When Li2CoGeO4 (Pc) is calculated with r2SCAN+U, the maximum longitudinal piezoelectric stress coefficient is 0.93 C/m2, the maximum longitudinal piezoelectric strain coefficient is 9.7 pC/N, the maximum shear piezoelectric coefficient is 12.6 pC/N, the hydrostatic piezoelectric coefficient d$_{h}$ is 1.3 pC/N and the maximum effective transverse piezoelectric coefficient e$_{31}$,f is 0.74 C/m2.
We ran r2SCAN on monoclinic ZnInGeAs$_{3}$ (Cm) and found that its D$_{calc}$ is 5.40 g/cm³, its decomposition energy (negative if stable) is 26 meV/atom, its cohesion energy is 2.98 eV/atom and its density of states at the Fermi energy is 0.00 per eV per atom.
When Tm3GaC (Pm-3m) is calculated with r2SCAN, the atomic volume is 21 Å³ per atom.
We ran ensemble Monte Carlo (on r2SCAN's valleys corrected by HSE06) on tetragonal Be$_{2}$GeSiP$_{4}$ (I$\bar{4}$) and found that its (v$_{peak}$ − v$_{d}$(2E_peak))/v$_{peak}$ for electrons is 7 %, its electron peak velocity v$_{peak}$ is 1.23 10⁷ cm/s, its electric field to reach 90% of the maximum electron drift velocity is 27 kV/cm, its μ$_{e}$ along the field (Monte Carlo) is 1100 cm2/V·s, its mean electron energy ⟨E⟩ (F = 100 kV/cm) is 0.295 eV and its average electron transit velocity for the first 50 nm traveled in a 100 kV/cm field is 1.50 10⁷ cm/s.
We ran r2SCAN+rVV10 on orthorhombic SrZrO$_{3}$ (strontium zirconium oxide) (Cmcm) and found that its net magnetic moment μ is 0.0 μB/atom.
When trigonal Mg$_{2}$In$_{2}$S$_{5}$ (P$\bar{3}$m1) is calculated with ensemble Monte Carlo (on r2SCAN's valleys corrected by HSE06), the average electron transit velocity for the first 50 nm traveled in a 100 kV/cm field is 1.41 10⁷ cm/s and the electron drift velocity under an applied field of 100 kV/cm is 1.52 10⁷ cm/s.
When ZnAg$_2$GeS$_4$ (Pc) (carriers: electrons) is calculated with HSE06, the smallest vertical energy difference, up to 5 eV, between the electron band and the next band near the conduction band edge in HSE06 is 0.89 eV.
When rhombohedral NaSr$_{3}$RuO$_{6}$ (R$\bar{3}$c) is calculated with HSE06, the HSE06 birefringence at 193 nm is 0.081 and the HSE06 refractive index at 193 nm is 2.32.